DFT results

tetragonal Sn4Ni (I4/mmm), +2.4% biaxial strain parallel to (001), zero out-of-plane strain / DFT-r2SCAN / lowest optical phonon at the zone centre (negative if imaginary) 20.34 cm⁻¹
orthorhombic Sn2Au4Mg2CaBa (C222) / DFT-HSE06 / volume 25 Å³/atom
tetragonal CdZnGe2Bi4 (I-4) / PET-OMat-S (machine-learned potential) / elastic constant C44 15.18 GPa / Poisson's ratio (Hill average) 0.348 / longitudinal speed of sound in a polycrystal 2.699 km/s / transverse speed of sound in a polycrystal 1.304 km/s / elastic Debye temperature 133.6 K
orthorhombic NbTi5C2N4 (Amm2) / MACE-MPA-0 (machine-learned potential) / volume 11 Å³/atom
trigonal Ga8P4As3Sb (P3m1) / GFN1-xTB (tight binding) / bulk modulus 63 GPa
rhombohedral GaCo3Mg2 (R-3m), ε_biax = -2% in the (0001) plane / PBEsol+SOC / density of states within about 0.2 eV of the Fermi level 0.825 states/eV per atom / largest spin moment on one atom 1.294 μB / largest orbital moment on one atom, in size 0.080 μB
AlB2-type YB2 (P6/mmm) / PET-OMat-S (machine-learned potential) / formation energy -0.6 eV/atom
orthorhombic AlCaNO (Pmc2_1) / DFT-r2SCAN / hole mass (harmonic mean over directions) 1.222 m_e
orthorhombic In6Cd2Sr2O12Te (Fmm2) / SevenNet-0 (machine-learned potential) / formation energy -1.6 eV/atom
YTiSi (P4/nmm) / OFR2 / formation energy -0.7 eV/atom
trigonal Y6O (P-31m), keeping the Sc6O lattice / HSE12 / density of states within about 0.2 eV of the Fermi level 0.868 states/eV per atom
orthorhombic GaTi5 (Cmmm), +2% [001] uniaxial strain / SevenNet-0 (machine-learned potential) (remark: doubtful: it relaxed to a cell whose proportions differ from the given one's by over 8%) / lowest optical phonon at the zone centre (negative if imaginary) 81.52 cm⁻¹
tetragonal PbSe2 (I4/mcm) / LAK / volume 29 Å³/atom
SnSi3 (R3m), +1.6% biaxial strain in the (0001) plane, other dimensions held / GFN1-xTB (tight binding) / energy relative to the unstrained cell 6.017 meV/atom / mean in-plane stress, positive in tension 2.410 GPa
orthorhombic RuTaN2 (Pmma) / DFT-PBEsol / volume 10 Å³/atom
triclinic HgAg2Br2I2 (P1), ε_biax = +0.75% in the (010) plane / GFN1-xTB (tight binding) / energy relative to the unstrained cell 0.224 meV/atom / mean in-plane stress, positive in tension 0.132 GPa